{"formula": "AgV2O5", "sg": "Pnma", "xc": "r²SCAN+U", "max. atomic moment [μB]": 0.66, "magnetisation μ0M [T]": 0.00, "energy change from FM to the most stable non-FM ordering [meV per magnetic atom]": -4}
{"formula": "MgMnCo3Ge", "sg": "P6_3mc", "xc": "r²SCAN+rVV10", "ΔHf [eV/atom]": -0.15}
{"formula": "CsBaAs", "sg": "F-43m", "xc": "DFT (r2SCAN)", "ΔHf [eV/atom]": -0.82}
{"formula": "YBiSnO6", "sg": "P4_2nm", "xc": "r²SCAN+rVV10", "calculated minimum direct energy gap [eV]": 1.10}
{"formula": "ordered Hg0.2Cd0.8S", "sg": "I-4", "xc": "hybrid DFT (HSE06)", "calculated band gap Eg [eV]": 1.77}
{"formula": "TiIr2O7", "sg": "P2_1", "xc": "r²SCAN+rVV10", "ΔHf [eV/atom]": -1.57}
{"formula": "FeNb15O11", "sg": "P4/mmm", "xc": "DFT (r2SCAN)", "V/N [Å³ per atom]": 13.5}
{"formula": "Pt8ReO4(PO4)(SO4)6", "sg": "P-4", "xc": "DFT (r2SCAN)", "density ρ [g cm⁻³]": 6.16, "energy relative to competing phases [meV/atom]": 37, "atomisation energy per atom [eV/atom]": 4.50}
{"formula": "(21-32)-oriented Mn2Al5 surface", "sg": "P6_3/mmc", "xc": "DFT (r2SCAN)", "E_vac − EF [eV]": 4.22}
{"formula": "InAlSn3N4", "sg": "Pc", "xc": "r²SCAN+rVV10", "ΔHf [eV/atom]": -0.33}
{"formula": "alpha-molybdenum diboride", "expt.": "MoB2 (phase not stated): Young's modulus = 569 GPa", "xc": "DFT (r2SCAN)", "modulus of elasticity in shear [GPa]": 172, "Young's modulus E [GPa]": 437}
{"formula": "CuRh(SO4)2", "sg": "C2/m", "xc": "DFT (r2SCAN)", "magnetic moment per atom [μB/atom]": 0.00}